DFT results

periodic bulk crystal of AlF3 in R-3c, etch reaction AlF3(s) + 2 NH3(g) → AlF3(NH3)2(g) by rev-vdW-DF2//r2SCAN+rVV10 (remark: only r2SCAN+rVV10 has a lab check's verdict) → overall reaction energy per removed atom 0.28 eV